Calculated properties

compound, case, method, remark, result
an O vacancy in amorphous Ga-Zn oxide (Ga:Zn = 1:2), "156-atom sample no. 3, Fermi level at the conduction band minimum, against ½O2", DD-PBE0, a learned potential made the glass; not checked against measurements; corrected for the glass's own relaxation, "lowest defect formation energy over all sites, charge state +2 4.37 eV"
interstitial H in amorphous In-Sn-Zn-O with an In:Sn:Zn atomic ratio of 1:1:1, "150-atom supercell, sample 2, EF at the CBM, referenced to ½H2", DD-PBE0, a learned potential made the glass; not checked against measurements; includes a lasting rearrangement of the glass, ΔEf of OH adjacent to two trapped electrons at its lowest-energy site (q = -1) -0.48 eV
interstitial H in amorphous In2O3 (in cells of 150 atoms), "150-atom supercell, sample 4, EF at the CBM, referenced to ½H2", HISS, a learned potential made the glass; not checked against measurements; includes a lasting rearrangement of the glass, ΔEf of OH adjacent to two trapped electrons at its lowest-energy site (q = -1) -0.31 eV